1. γ-TiAl (110) surface, 10.0 Å thin film: LDA density of states within about 0.2 eV of the Fermi level 0.816 states/eV per atom
2. FeB-type TiSi (010) surface (Pnma), 7.3 Å thin film: r²SCAN density of states within about 0.2 eV of the Fermi level 0.585 states/eV per atom
3. Pt3Au2Cu, (100) film, about 9 Å thick (on the ordered crystal's own axes), with Ni for the outermost Au: revPBE (remark: doubtful) density of states within about 0.2 eV of the Fermi level 1.106 states/eV per atom
4. ordered InP₀.₅Sb₀.₅ (112̄0) surface (R3̄m), 6.0 Å thin film: PBE density of states within about 0.2 eV of the Fermi level 0.678 states/eV per atom
5. Pt2Rh (P-3m1), (0001) surface, 20.4 Å film: PBEsol density of states within about 0.2 eV of the Fermi level 1.935 states/eV per atom
6. ordered Hf₀.₅Ti₀.₅N (112̄0) surface (P6̄m2), 6.1 Å thin film: PBE density of states within about 0.2 eV of the Fermi level 0.647 states/eV per atom
7. Mo₂Pt₃Pd (110) surface (Pmm2), 6.7 Å thin film: PBE density of states within about 0.2 eV of the Fermi level 0.825 states/eV per atom
8. HfSeTe (P3m1), ultrathin sheet, 2-layer: LDA density of states within about 0.2 eV of the Fermi level 0.219 states/eV per atom
9. AgCuAl (I4mm): PBE density of states within about 0.2 eV of the Fermi level 0.233 states/eV per atom, mean Fermi velocity 10.85 10⁵ m/s, shear modulus (Hill average) 31.16 GPa, Young's modulus (Hill average) 85.45 GPa, elastic constant C11 122.6 GPa, elastic constant C12 112.9 GPa
10. RuCoSi₂ (001) surface (P2₁), 13.7 Å thin film: PBEsol density of states within about 0.2 eV of the Fermi level 0.529 states/eV per atom, spin polarisation near the Fermi level -6.47 %, largest spin moment on one atom 0.515 μB
11. HfRuTiN3 (Imm2): PBEsol density of states within about 0.2 eV of the Fermi level 0.383 states/eV per atom
12. 3C-Ag (111) surface, 7.2 Å thin film: r²SCAN (remark: doubtful) density of states within about 0.2 eV of the Fermi level 0.292 states/eV per atom
13. LaZn₂InAs (100) surface (P4/nmm), 7.1 Å thin film: PBE density of states within about 0.2 eV of the Fermi level 0.518 states/eV per atom
14. SbGaSe₂Te (C2/m): vdW-DF-C09 density of states within about 0.2 eV of the Fermi level 0.298 states/eV per atom
15. 2H-LaBr₂, ultrathin sheet, number of layers: 1: PBEsol density of states within about 0.2 eV of the Fermi level 1.470 states/eV per atom
16. L10 CoNi (110) surface, 5.1 Å thin film: PBEsol density of states within about 0.2 eV of the Fermi level 1.591 states/eV per atom, largest spin moment on one atom 1.917 μB
17. α-Bi (112̄0) surface, 11.4 Å thin film: r2SCAN+rVV10 (remark: doubtful) density of states within about 0.2 eV of the Fermi level 0.086 states/eV per atom
18. 1T-NbSe2 (P-3m1), sheet, 2 layers: LDA density of states within about 0.2 eV of the Fermi level 0.566 states/eV per atom
19. Th₂Al (I4/mcm): r²SCAN density of states within about 0.2 eV of the Fermi level 0.886 states/eV per atom
20. Co₂NiSi₆ (112̄0) surface (P3̄m1), 3.8 Å thin film: PBEsol density of states within about 0.2 eV of the Fermi level 0.500 states/eV per atom
21. TiMoSi₂ (100) surface (Pmn2₁), 5.9 Å thin film: PBEsol density of states within about 0.2 eV of the Fermi level 0.763 states/eV per atom
22. TaWSi₄ (C2/m): r²SCAN density of states within about 0.2 eV of the Fermi level 0.223 states/eV per atom
23. PdNiGe₂ (Pmc2₁): PBE density of states within about 0.2 eV of the Fermi level 0.259 states/eV per atom
24. AuCuSn₂ (101̄0) surface (P3̄m1), 14.7 Å thin film: PBE (remark: doubtful) density of states within about 0.2 eV of the Fermi level 0.393 states/eV per atom